In3NbS6 (C2/m) | r²SCAN+rVV10 | calculated energy gap: 0.55 eV
Li2GeIrO6 (Pnn2, orthorhombic), transition: Néel | r²SCAN fit to orders | mean-field T_N from exchange constants fitted to magnetic orderings: 296 K | Curie-Weiss temperature from energy mapping: -359 K | spin-wave bandwidth (total-energy mapping method): 53 meV | spin-wave speed c from a spin model fitted to the energies of magnetic orderings: 35.3 km/s